Simulation summary

Crystal & Space group & System & Functional & Remark & Result \\
\hline
AgBaSe$_{2}$TeY & Cmcm & conduction electrons & HSE06 + SOC & - & peak relaxation-time-normalized power factor at 300 K 4.7 ×10¹⁰ W/(m K² s); peak relaxation-time-normalized power factor at 600 K 12 ×10¹⁰ W/(m K² s); peak relaxation-time-normalized power factor at 900 K 22 ×10¹⁰ W/(m K² s) \\
strontium aluminate (SrAl$_{2}$O$_{4}$) & Ama2 & conduction electrons & HSE06 + SOC & - & peak relaxation-time-normalized power factor at 300 K 2.8 ×10¹⁰ W/(m K² s); peak relaxation-time-normalized power factor at 600 K 7.7 ×10¹⁰ W/(m K² s); peak relaxation-time-normalized power factor at 900 K 14 ×10¹⁰ W/(m K² s) \\
As$_{4}$CdMgSn$_{2}$ & I-4 & valence-band holes & r2SCAN + SOC & The undoped crystal's own electrons and holes change the coefficient by 10 μV/K or more up to 10¹⁸ per cm³ at 600 K and up to 10¹⁹ at 900 K, and the second set's often at heavier doping and lower temperature too. Those values, of which some even have their sign reversed, hang on the gap, and on giving electrons and holes the same relaxation time. r2SCAN usually makes a gap too narrow. HSE06 gives these bands a gap of 0.80 eV & peak relaxation-time-normalized power factor at 300 K 8.9 ×10¹⁰ W/(m K² s); peak relaxation-time-normalized power factor at 600 K 31 ×10¹⁰ W/(m K² s); peak relaxation-time-normalized power factor at 900 K 55 ×10¹⁰ W/(m K² s) \\
cubic zirconium oxysulfide & - & valence-band holes & HSE06 + SOC & - & peak thermoelectric power factor per relaxation time at 300 K for a thermopower magnitude of 100 μV/K or more 7.7 ×10¹⁰ W/(m K² s) \\
1T-SSeSn & - & conduction electrons & r2SCAN + SOC & The undoped crystal's own electrons and holes change the coefficient by 10 μV/K or more up to 10¹⁸ per cm³ at 900 K, and the second set's often at heavier doping and lower temperature too. Those values hang on the gap, and on giving electrons and holes the same relaxation time. r2SCAN usually makes a gap too narrow. HSE06 gives these bands a gap of 1.48 eV & peak relaxation-time-normalized power factor at 300 K 19 ×10¹⁰ W/(m K² s); peak relaxation-time-normalized power factor at 600 K 46 ×10¹⁰ W/(m K² s); peak relaxation-time-normalized power factor at 900 K 74 ×10¹⁰ W/(m K² s) \\
LiSrSb & Pnma & holes & r2SCAN + SOC & The undoped crystal's own electrons and holes change the coefficient by 10 μV/K or more up to 10¹⁸ per cm³ at 900 K, and the second set's often at heavier doping and lower temperature too. Those values hang on the gap, and on giving electrons and holes the same relaxation time. r2SCAN usually makes a gap too narrow. HSE06 gives these bands a gap of 1.01 eV & peak relaxation-time-normalized power factor at 300 K 3.2 ×10¹⁰ W/(m K² s); peak relaxation-time-normalized power factor at 600 K 10 ×10¹⁰ W/(m K² s); peak relaxation-time-normalized power factor at 900 K 19 ×10¹⁰ W/(m K² s) \\
perovskite yttrium scandate & - & valence-band holes & r2SCAN + SOC & - & peak thermoelectric power factor per relaxation time at 300 K for a thermopower magnitude of 100 μV/K or more 7.6 ×10¹⁰ W/(m K² s) \\
RbNbB2O6 & Pmn21 & electrons & HSE06 + SOC & - & peak relaxation-time-normalized power factor at 300 K 8.6 ×10¹⁰ W/(m K² s); peak relaxation-time-normalized power factor at 600 K 22 ×10¹⁰ W/(m K² s); peak relaxation-time-normalized power factor at 900 K 35 ×10¹⁰ W/(m K² s) \\
ZnGaAlTeSe3 & P1 & holes & HSE06 + SOC & - & peak thermoelectric power factor per relaxation time at 300 K for a thermopower magnitude of 100 μV/K or more 6.8 ×10¹⁰ W/(m K² s) \\
As$_{4}$GeSe$_{8}$ & F-43m & valence-band holes & HSE06 + SOC & - & peak relaxation-time-normalized power factor at 300 K 23 ×10¹⁰ W/(m K² s); peak relaxation-time-normalized power factor at 600 K 47 ×10¹⁰ W/(m K² s); peak relaxation-time-normalized power factor at 900 K 66 ×10¹⁰ W/(m K² s) \\
Li$_{3}$VO$_{4}$·8H$_{2}$O & P1 & conduction electrons & r2SCAN + SOC & The electrons are so heavy that they may hop rather than move in bands, which the calculation assumes & peak relaxation-time-normalized power factor at 300 K 4.7 ×10¹⁰ W/(m K² s); peak relaxation-time-normalized power factor at 600 K 3.3 ×10¹⁰ W/(m K² s); peak relaxation-time-normalized power factor at 900 K 2.4 ×10¹⁰ W/(m K² s) \\
BS$_{2}$Tl & R-3m & conduction electrons & HSE06 + SOC & - & peak relaxation-time-normalized power factor at 300 K 8.8 ×10¹⁰ W/(m K² s); peak relaxation-time-normalized power factor at 600 K 14 ×10¹⁰ W/(m K² s); peak relaxation-time-normalized power factor at 900 K 14 ×10¹⁰ W/(m K² s) \\
copper magnesium tin selenide (Cu$_{2}$MgSnSe$_{4}$) & I-4 & valence-band holes & HSE06 + SOC & - & peak relaxation-time-normalized power factor at 300 K 13 ×10¹⁰ W/(m K² s); peak relaxation-time-normalized power factor at 600 K 40 ×10¹⁰ W/(m K² s); peak relaxation-time-normalized power factor at 900 K 67 ×10¹⁰ W/(m K² s) \\
cadmium sulfide (CdS) & P6$_{3}$mc & valence-band holes & HSE06 + SOC & - & peak relaxation-time-normalized power factor at 300 K 9.8 ×10¹⁰ W/(m K² s); peak relaxation-time-normalized power factor at 600 K 26 ×10¹⁰ W/(m K² s); peak relaxation-time-normalized power factor at 900 K 45 ×10¹⁰ W/(m K² s) \\
Ga$_{2}$O$_{7}$Sb$_{2}$Sr & R32 & conduction electrons & HSE06 + SOC & - & peak relaxation-time-normalized power factor at 300 K 15 ×10¹⁰ W/(m K² s); peak relaxation-time-normalized power factor at 600 K 28 ×10¹⁰ W/(m K² s); peak relaxation-time-normalized power factor at 900 K 38 ×10¹⁰ W/(m K² s) \\
Mg$_{3}$MoN$_{4}$ & C2/m & conduction electrons & r2SCAN + SOC & - & peak relaxation-time-normalized power factor at 300 K 8.2 ×10¹⁰ W/(m K² s); peak relaxation-time-normalized power factor at 600 K 21 ×10¹⁰ W/(m K² s); peak relaxation-time-normalized power factor at 900 K 28 ×10¹⁰ W/(m K² s) \\
half-Heusler HfIrSb & F-43m & valence-band holes & HSE06 + SOC & - & peak thermoelectric power factor per relaxation time at 600 K for a thermopower magnitude of 100 μV/K or more 22 ×10¹⁰ W/(m K² s) \\
AgAl$_{3}$As$_{2}$Te$_{2}$ & P-4m2 & conduction electrons & r2SCAN + SOC & The undoped crystal's own electrons and holes change the coefficient by 10 μV/K or more up to 10¹⁸ per cm³ at 900 K, and the second set's often at heavier doping and lower temperature too. Those values hang on the gap, and on giving electrons and holes the same relaxation time. r2SCAN usually makes a gap too narrow. HSE06 gives these bands a gap of 1.46 eV & peak relaxation-time-normalized power factor at 300 K 9.4 ×10¹⁰ W/(m K² s); peak relaxation-time-normalized power factor at 600 K 34 ×10¹⁰ W/(m K² s); peak relaxation-time-normalized power factor at 900 K 66 ×10¹⁰ W/(m K² s) \\
Ca$_{2}$GaNbO$_{6}$ & C2/m & valence-band holes & HSE06 + SOC & - & peak relaxation-time-normalized power factor at 300 K 11 ×10¹⁰ W/(m K² s); peak relaxation-time-normalized power factor at 600 K 28 ×10¹⁰ W/(m K² s); peak relaxation-time-normalized power factor at 900 K 43 ×10¹⁰ W/(m K² s) \\
Se$_{4}$Sn$_{2}$Zr & Pbam & valence-band holes & r2SCAN + SOC & The undoped crystal's own electrons and holes change the coefficient by 10 μV/K or more up to 10¹⁸ per cm³ at 600 K and up to 10¹⁹ at 900 K, and the second set's often at heavier doping and lower temperature too. Those values hang on the gap, and on giving electrons and holes the same relaxation time. r2SCAN usually makes a gap too narrow. HSE06 gives these bands a gap of 0.99 eV & peak relaxation-time-normalized power factor at 300 K 5.8 ×10¹⁰ W/(m K² s); peak relaxation-time-normalized power factor at 600 K 16 ×10¹⁰ W/(m K² s); peak relaxation-time-normalized power factor at 900 K 26 ×10¹⁰ W/(m K² s) \\
AuK$_{2}$P & Cmcm & conduction electrons & r2SCAN + SOC & The undoped crystal's own electrons and holes change the coefficient by 10 μV/K or more up to 10¹⁸ per cm³ at 900 K, and the second set's often at heavier doping and lower temperature too. Those values hang on the gap, and on giving electrons and holes the same relaxation time. r2SCAN usually makes a gap too narrow. HSE06 gives these bands a gap of 1.41 eV & peak relaxation-time-normalized power factor at 300 K 6.5 ×10¹⁰ W/(m K² s); peak relaxation-time-normalized power factor at 600 K 17 ×10¹⁰ W/(m K² s); peak relaxation-time-normalized power factor at 900 K 29 ×10¹⁰ W/(m K² s) \\
F$_{5}$GaSn & C2/c & conduction electrons & HSE06 + SOC & - & peak relaxation-time-normalized power factor at 300 K 7.0 ×10¹⁰ W/(m K² s); peak relaxation-time-normalized power factor at 600 K 24 ×10¹⁰ W/(m K² s); peak relaxation-time-normalized power factor at 900 K 45 ×10¹⁰ W/(m K² s) \\
K$_{2}$LiO$_{4}$V & C2/m & conduction electrons & HSE06 + SOC & The electrons are so heavy that they may hop rather than move in bands, which the calculation assumes & peak relaxation-time-normalized power factor at 300 K 7.9 ×10¹⁰ W/(m K² s); peak relaxation-time-normalized power factor at 600 K 8.2 ×10¹⁰ W/(m K² s); peak relaxation-time-normalized power factor at 900 K 7.2 ×10¹⁰ W/(m K² s) \\
double perovskite Ba$_{2}$LuO$_{6}$Sb & - & conduction electrons & r2SCAN + SOC & - & peak thermoelectric power factor per relaxation time at 600 K for a thermopower magnitude of 100 μV/K or more 6.8 ×10¹⁰ W/(m K² s); peak thermoelectric power factor per relaxation time at 900 K for a thermopower magnitude of 100 μV/K or more 15 ×10¹⁰ W/(m K² s) \\
Ag$_{2}$Ba$_{3}$Te$_{4}$ & C2/m & valence-band holes & r2SCAN + SOC & - & peak relaxation-time-normalized power factor at 300 K 6.6 ×10¹⁰ W/(m K² s); peak relaxation-time-normalized power factor at 600 K 17 ×10¹⁰ W/(m K² s); peak relaxation-time-normalized power factor at 900 K 25 ×10¹⁰ W/(m K² s) \\
antiperovskite NSbSr$_{3}$ & - & valence-band holes & HSE06 + SOC & - & peak thermoelectric power factor per relaxation time at 300 K for a thermopower magnitude of 100 μV/K or more 3.7 ×10¹⁰ W/(m K² s); peak thermoelectric power factor per relaxation time at 600 K for a thermopower magnitude of 100 μV/K or more 13 ×10¹⁰ W/(m K² s); peak thermoelectric power factor per relaxation time at 900 K for a thermopower magnitude of 100 μV/K or more 30 ×10¹⁰ W/(m K² s) \\
HgCd3Te4 & P-43m & electrons & r2SCAN + SOC & The undoped crystal's own electrons and holes change the coefficient by 10 μV/K or more up to 10¹⁸ per cm³ at 900 K, and the second set's often at heavier doping and lower temperature too. Those values hang on the gap, and on giving electrons and holes the same relaxation time. r2SCAN usually makes a gap too narrow. HSE06 gives these bands a gap of 0.82 eV & peak thermoelectric power factor per relaxation time at 300 K for a thermopower magnitude of 100 μV/K or more 0.87 ×10¹⁰ W/(m K² s); peak thermoelectric power factor per relaxation time at 600 K for a thermopower magnitude of 100 μV/K or more 2.5 ×10¹⁰ W/(m K² s); peak thermoelectric power factor per relaxation time at 900 K for a thermopower magnitude of 100 μV/K or more 5.8 ×10¹⁰ W/(m K² s) \\
CsO$_{2}$Sm & P6$_{3}$/mmc & valence-band holes & HSE & - & peak relaxation-time-normalized power factor at 300 K 20 ×10¹⁰ W/(m K² s); peak relaxation-time-normalized power factor at 600 K 36 ×10¹⁰ W/(m K² s); peak relaxation-time-normalized power factor at 900 K 42 ×10¹⁰ W/(m K² s) \\
Ca$_{2}$O$_{8}$P$_{2}$Sr & R-3m & valence-band holes & r2SCAN + SOC & - & peak relaxation-time-normalized power factor at 300 K 18 ×10¹⁰ W/(m K² s); peak relaxation-time-normalized power factor at 600 K 31 ×10¹⁰ W/(m K² s); peak relaxation-time-normalized power factor at 900 K 33 ×10¹⁰ W/(m K² s) \\
ruthenium(III) bromide (RuBr$_{3}$) & Pmmn & conduction electrons & r2SCAN + SOC & The undoped crystal's own electrons and holes change the coefficient by 10 μV/K or more up to 10²⁰ per cm³ at 300 K, up to 10²⁰ at 600 K and up to 10²¹ at 900 K, and the second set's often at heavier doping and lower temperature too. Those values hang on the gap, and on giving electrons and holes the same relaxation time. r2SCAN usually makes a gap too narrow. HSE06 gives these bands a gap of 1.11 eV & peak relaxation-time-normalized power factor at 300 K 12 ×10¹⁰ W/(m K² s); peak relaxation-time-normalized power factor at 600 K 18 ×10¹⁰ W/(m K² s); peak relaxation-time-normalized power factor at 900 K 17 ×10¹⁰ W/(m K² s) \\
yttrium carbodiimide (Y$_{2}$(CN$_{2}$)$_{3}$) & R-3c & valence-band holes & r2SCAN + SOC & - & peak relaxation-time-normalized power factor at 300 K 30 ×10¹⁰ W/(m K² s); peak relaxation-time-normalized power factor at 600 K 36 ×10¹⁰ W/(m K² s); peak relaxation-time-normalized power factor at 900 K 35 ×10¹⁰ W/(m K² s) \\
chalcopyrite cadmium germanium arsenide & I-42d & conduction electrons & r2SCAN + SOC & The undoped crystal's own electrons and holes change the coefficient by 10 μV/K or more up to 10¹⁸ per cm³ at 600 K and up to 10¹⁸ at 900 K, and the second set's often at heavier doping and lower temperature too. Those values hang on the gap, and on giving electrons and holes the same relaxation time. r2SCAN usually makes a gap too narrow. HSE06 gives these bands a gap of 0.52 eV & peak thermoelectric power factor per relaxation time at 600 K for a thermopower magnitude of 100 μV/K or more 1.6 ×10¹⁰ W/(m K² s); peak thermoelectric power factor per relaxation time at 900 K for a thermopower magnitude of 100 μV/K or more 3.4 ×10¹⁰ W/(m K² s) \\